La6Ru3Te (P21/m)
functional: DFT (r2SCAN)
resistivity times mean free path along worst axis: 62.1 ×10⁻¹⁶ Ω m²

Ag5In (C2/m, monoclinic)
functional: DFT (r2SCAN)
plasma frequency: 8.04 eV
rms Fermi velocity: 13.0 ×10⁵ m/s
resistivity times mean free path: 10.2 ×10⁻¹⁶ Ω m²
lowest plasma frequency: 7.81 eV
highest plasma frequency: 8.37 eV
resistivity times mean free path along best axis: 9.59 ×10⁻¹⁶ Ω m²

YCu4Sn (F-43m)
functional: DFT (r2SCAN)
permittivity at 633 nm (ε1): -16
permittivity at 633 nm (ε2): 44

Zr3O2 (R-3c, rhombohedral)
functional: DFT (r2SCAN)
interband ε2 (0.5 eV): 28
interband ε2 (0.75 eV): 28
interband ε2 (1 eV): 37
interband ε2 (1.25 eV): 33
interband ε2 (1.5 eV): 28
interband ε2 (2 eV): 18

Rb2ZrW3O12 (R-3m, rhombohedral)
functional: DFT (r2SCAN)
distance to the next valence band: 0.00 eV

SrIn2Al2 (I4/mmm)
functional: DFT (r2SCAN)
states at the Fermi level: 0.18 per eV per atom

Ca2AlF7 (Pnma, orthorhombic)
functional: DFT (r2SCAN)
electron mass (along a): 0.59 m_e
electron mass (along c): 0.62 m_e
electron mass (along b): 0.65 m_e

Ca2Pt4AuGe3 (P-4m2, tetragonal)
functional: DFT (r2SCAN)
electrons per atom (filled shells, Ge 4p): 3.0
band centre from the Fermi level (filled shells, Ge 4p): -4.04 eV

Y4MgZn5 (P4/mmm, tetragonal)
functional: DFT (r2SCAN)
field gradient Vzz (Mg): -0.87 ×10²¹ V/m²
field gradient's asymmetry (Mg): 0.00
quadrupole coupling size (Mg): 4.16 MHz
highest NQR line (Mg): 1.25 MHz

Ag7MgF12 (R-3, rhombohedral)
functional: DFT (r2SCAN)
mean Bader basin volume (Ag): 20.4 Å³
mean Bader basin volume (Mg): 4.3 Å³
mean Bader basin volume (F): 15.2 Å³

FrVMo2O8 (P-3m1, trigonal)
functional: r²SCAN+U
electron density of states mass: 12 m_e
effective density of conduction states at 300 K: 1.1e+21 per cm³
distance to the next conduction band of its spin: 0.78 eV
hole mass: 5.7 m_e
hole density of states mass: 9.7 m_e
effective density of valence states at 300 K: 7.6e+20 per cm³

HfOsSi (P-62m)
functional: DFT (r2SCAN)
remark: metallic, and in good metals electrons carry most of the heat
bulk over shear modulus: 1.85
longitudinal sound speed: 5.37 km/s
transverse sound speed: 3.01 km/s
mean sound speed: 3.35 km/s
Debye temperature: 399 K
minimum lattice thermal conductivity: 1.0 W/(m K)